At the r2SCAN + Landauer transport level, (011)-twinned MnP-type NiSi with Si replaced by Ti at the twin boundary (solute concentration per unit boundary area: 3.01 nm⁻²) (remark: this method missed its lab check on pure metals' clean boundaries; the solute hardly binds there; the solute's site lies off the boundary plane; the solute changed the boundary's structure; may not be converged) shows a ΔRA relative to the clean boundary of 0.75 fΩ m², a Sharvin-corrected specific resistance of 2.58 fΩ m², a mean electron reflection probability of 59.3 % and a Landauer G/A of 0.2294 ×10¹⁵ S/m².